Calculated properties

Task: estimate the rev-vdW-DF2 result for Ni(tmeda)Cl2 adsorbed on Al/Ni-terminated NiAl(110) precovered with 7.3 CH3 per nm² (1.64 nm² cell, tmeda: tetramethylethylenediamine).
Answer: shortest bond from adsorbate Cl to surface Al 2.40 Å, longest Ni-N bond length within the adsorbate 2.10 Å, C-N bond length within the adsorbate 1.48 Å, C-C bond length within the adsorbate 1.52 Å and Ni-Cl bond length within the adsorbate 2.29 Å

Task: estimate the PBEsol ΔSCF on r²SCAN geometries result for a pair made of O-site Cl and Al-site Zn in alpha-aluminum(III) oxide (charge 0, atom: Zn with 5 O at 1.86 to 2.41 Å and 1 Cl at 2.35 Å, part of the defect) (remark: such values missed their lab check, which had only other elements).
Answer: core-level Zn 2p binding-energy shift (relative to Zn on Al's site at charge -1) 0.84 eV

Task: estimate the PBEsol ΔSCF on r²SCAN geometries result for a pair made of O-site F and O-site F in hexagonal germanium(IV) oxide (charge 0, atom: F with 1 Ge at 1.77 Å, part of the defect) (remark: such values missed their lab check, which had only other elements).
Answer: core-level F 1s binding-energy shift (relative to F on O's site at charge +1) -2.04 eV

Task: estimate the ωB97X-D3(BJ) result for an intermediate of the gas-phase ligand exchange Ru(Me-amd)2(CO)2 + BCl3 → Ru(Me-amd)Cl(CO)2 + BCl2N(C(CH3)(NCH3))(CH3) (singlet, with both the old and the new bonds; Me-amd: N,N'-dimethylacetamidinate).
Answer: entropy at 298 K and 1 bar relative to the separated reactants -214.0 J/(mol K) and total Hirshfeld charge on the first reactant's atoms 0.32 e

Task: estimate the r²SCAN+rVV10 result for a surface Ti atom (bonded to 5 N, and to C of the adsorbate; 0.1 Å above the adsorbate-free surface's top heavy atom) beside the adsorbed product of the step AlEt3 → AlEt2* + Et* on pristine TiN (100) facet (at a coverage of 0.86/nm²) (remark: the product may have lower forms).
Answer: shortest bond length Ti-N 2.11 Å, longest bond length Ti-N 2.27 Å and bond length Ti-C (to the adsorbate) 2.17 Å

Q: What does HSE06 on r²SCAN+rVV10 geometries give for ZrO₂ in the orthorhombic Pbcn structure with 6.25% Ba and 12.5% Nb substitution on the cation sublattice (zero external stress, random alloy modelled by one Zr₂₆Nb₄Ba₂O₆₄ SQS) (remark: not checked against measurements)?
A: The energy relative to the polar Pca21 phase is -33.0 meV per formula unit.

Task: estimate the r²SCAN with semicore states result for an O atom (bonded to 3 In and 1 Zn at 2.05 to 2.15 Å) in amorphous ternary oxide containing indium and zinc in a mole ratio of 5 to 1 (defect-free, melt-quenched sample 7) (remark: such values missed their lab check; a learned potential made the glass).
Answer: quadrupole coupling C_Q of ¹⁷O 2.92 MHz

Task: estimate the rev-vdW-DF2//r²SCAN+rVV10 result for the reaction MnI* + Cl* + HI(g) → MnI2* + HCl(g) at a top Mn atom (originally bonded to 5 Cl) on MnCl₂(101̄4) surface (A = 1.58 nm² per surface cell) (remark: not checked against measurements).
Answer: reaction energy of the ligand's uptake -0.09 eV

Task: estimate the r²SCAN result for an O atom (bonded to 3 In and 1 Ga; 2.93 Å from the defect) at an O vacancy with one H 4.0 Å away (charge -1; as H on metal; the missing O was bonded to 2 In and 1 Ga; the metals nearest to the vacant site are Zn at 1.7 Å, In at 2.0 Å, In at 2.5 Å, Zn at 3.0 Å and Ga at 3.5 Å) in InGaZnO₄ quenched into the amorphous state at 270 K ps⁻¹ (remark: such values missed their lab check; a learned potential made the glass; it may ionize in a larger cell; metals trap two of the electrons, and in HSE06 such forms are almost never as stable as charge +1).
Answer: quadrupole coupling C_Q of ¹⁷O -1.55 MHz and field-gradient asymmetry η 0.76

Task: estimate the DLPNO-CCSD(T)/CBS//B3LYP-D4 plus ωB97M-V/SMD solvation result for H₃PO₄ attack on Si(OH)₃-OH in water with cleavage of the Si-O bond (1 additional explicit water molecule(s), 1 M etchant, competing associative route other than the lowest path found) (remark: this method missed its lab check).
Answer: Gibbs energy barrier at 25 °C (largest rise from the reactants or any minimum reached first) 64.1 kJ/mol

Q: What does GGA-PBEsol give for a single In adatom at a B step (with a triangular microfacet) of Pd(111) (remark: the program warned about an electronic state)?
A: The distance to the nearest Pd atom (at the step's foot) is 2.67 Å, the Bader charge (at the step's foot) is 0.59 e and the magnitude of its Hirshfeld spin moment (at the step's foot) is 0.00 μB.

Q: What does GGA-PBEsol give for the band of the antisymmetric Co-O stretch of O bonded to three Co (2 modes per cell) at the reacting site after the step MoO2Cl2 → MoOCl2* + O* on bare (0001)-oriented Co (A_cell = 0.8 nm²) (remark: such values missed their lab check in r2SCAN+rVV10; the product may have lower forms)?
A: The harmonic wavenumber (intensity-weighted mean) is 448 cm-1.

Q: What does rev-vdW-DF2 give for the reaction SiI2OH* → SiI2* + OH* on Mo/Si-terminated tetragonal MoSi2(110)?
A: The O-Si distance in the transition state (breaking bond) is 2.32 Å, the magnitude of the transition state's imaginary frequency (rigid slab) is 112 cm-1, the net Bader charge on the adsorbate in the transition state is -0.86 e and the zero-point correction to the forward barrier is 0.00 eV.

Q: What does PBEsol ΔSCF on r²SCAN geometries give for Sc on Ga's site next to interstitial F in wurtzite GaN (P63mc) (charge -1, atom: Sc with 1 F at 1.97 Å and 4 N at 2.09 to 2.15 Å, part of the defect) (remark: such values missed their lab check, which had only other elements)?
A: The core-level Sc 2p binding-energy shift (relative to Sc on Ga's site at charge 0) is -0.31 eV.

Task: estimate the r²SCAN ΔSCF result for the O atom (of those within 4 Å) whose 1s level changes most at an O vacancy holding one H (charge +1) in In-Ga-Zn oxide (amorphous, 3:1:2 metal atomic ratio) (remark: not checked against measurements; a learned potential made the glass; some sites aren't minima in HSE06; some sites include a lasting rearrangement of the glass).
Answer: scatter (1σ) of the core-level O 1s binding-energy shift (over 21 sites) 0.41 eV

Task: estimate the GGA-PBEsol result for polar orthorhombic (Pca21) Hf₀.₅Zr₀.₅O₂ with La on 6.25% of the cation sites and W on 3.12% of the cation sites (zero external stress, random alloy modelled by one Zr₁₅Hf₁₄La₂WO₆₄ SQS).
Answer: mean static permittivity (at fixed strain) 26.7, static permittivity along the long axis a (at fixed strain) 23.0, static permittivity along b (at fixed strain) 29.9 and static permittivity along the polar axis c (at fixed strain) 27.2